DFT results

| formula | case | method | remark | result |
|---|---|---|---|---|
| interstitial H near the Al2O3/As-terminated GaAs(001) interface | 7.3 Å into the GaAs from interface 2, the lower As-terminated (001) face of GaAs against Al2O3, bonded to 1 As + 1 Ga at charge +1, bonded to 1 Ga at charge -1 | HSE06 | one site in one model; a metastable level; its depth differs with its charge; this method missed its lab check | defect transition level (0/-1) above E_V of GaAs 0.57 eV; E_C − E_t (0/-1, GaAs) 0.68 eV; 0/-1 trap level above the valence band edge of amorphous Al2O3 4.26 eV; conduction band minimum of amorphous Al2O3 minus the (0/-1) charge transition level 1.18 eV |
| V_As near the HfO2/GaAs(001) interface (Ga-terminated GaAs) | site 4.7 Å inside GaAs from interface 1, where the upper (001) face of GaAs, terminated by cations, meets HfO2, with 4 Ga nearest neighbours | HSE06 | one site in one model; one charge is only metastable; this method missed its lab check | defect transition level (+3/+2) above E_V of GaAs -0.02 eV; E_C − E_t (+3/+2, GaAs) 1.27 eV; +3/+2 trap level above the valence band edge of amorphous HfO2 2.14 eV; conduction band minimum of amorphous HfO2 minus the (+3/+2) charge transition level 3.42 eV; defect transition level (+3/+1) above E_V of GaAs -0.19 eV; E_C − E_t (+3/+1, GaAs) 1.44 eV |